r²SCAN+rVV10 predicts that an antiparallel bilayer of MgBr2 on GaSe with its upper layer shifted 7/12 of the cell's long diagonal from AbbA AcB stacking (letters from the bottom, anions uppercase, strained to a common lattice, AbbA BaC reached at 1/3) (remark: not checked against measurements) has an E_rel (reference stacking: AbbA BaC) of 6.93 meV per unit cell, an interlayer separation measured between the facing planes of atoms of 3.385 angstrom and a potential step (top vacuum minus bottom vacuum) of 102.7 mV.
r²SCAN+rVV10 predicts that a bilayer of HfSSe (Se-Hf-S from the bottom) on GaSe with its upper layer shifted 7/12 of the cell's long diagonal from AbbA AcB stacking (letters from the bottom, anions uppercase, strained to a common lattice, AbbA BaC reached at 1/3) (remark: not checked against measurements) has an E_rel (reference stacking: AbbA BaC) of 0.04 meV per unit cell, an interlayer separation measured between the facing planes of atoms of 3.278 angstrom and a potential step (top vacuum minus bottom vacuum) of 10.3 mV.